According to HSE06 hybrid DFT, three-coordinated Ge defect (2 × Ge, 1 × O neighbors) near the interface of Ge(001) with HfO$_{2}$ (0.4 Å into the Ge from interface 2, the lower (001) face of Ge against HfO2, total charge -1, reaction: Ge-H + H in a bond of the channel → bare Ge + H2) (remark: one path at one site in one model; the bonds that change differ from those named; may include a change elsewhere in the stack; the products have a lower arrangement; not checked against measurements) has an energy of the final state relative to the neutral dangling bond alone, H2 in the gas and an electron at the conduction edge of Ge of -0.19 eV.